{"compound": "perovskite KNbO3", "system": "(001) film at +1% biaxial strain, space group Amm2, pseudocubic axes a ≤ b", "method": "r²SCAN+rVV10", "remark": "not checked against measurements; the cell is polar, so this may be a frozen ferroelectric's response", "ionic polarisation (point-charge model, formal valences) [μC/cm2]": 27.5}